First-principles data

LaScNiS3 in P21/m, (010) surface, 7.5 Å film by HSE06 -> theoretical direct band gap 1.016 eV
orthorhombic Mg1 Te3 Zn2(110) surface in C2221, film thickness 11.8 Å by HISS -> theoretical direct band gap 3.133 eV
RbAgC2 in P4/mmm, (110) surface, 15.8 Å film by HSE06 -> theoretical direct band gap 3.591 eV
SrZnAsF, (100) film, about 8 Å thick, with P for the outermost As by vdW-DF2 -> theoretical direct band gap 0.854 eV